Computed values

hcp Cu(0001) surface, d$_{slab}$ = 14.9 Å / rSCAN (remark: doubtful: it includes the strain energy of another functional's geometry) / surface energy: 1.47 J/m2; vs measured: Cu (Fm-3m): mean surface energy 1.7 J/m² (solid-vapor)
alpha-Al2O3 (R-3c), (0001) surface, 10.8 Å film / GGA-PBE (remark: doubtful: it includes the strain energy of another functional's geometry) / surface energy: 1.64 J/m2; vs measured: Al2O3 (R-3c): mean surface energy 1 J/m² (from equilibrium with liquid nickel, sessile drop)
MgZrRuIn(110) surface (No. 99), d$_{slab}$ = 9.3 Å / GGA-PBEsol / surface energy: 1.50 J/m2
orthorhombic ZnSb(010) surface (No. 61), d$_{slab}$ = 3.9 Å / LDA / surface energy: 0.57 J/m2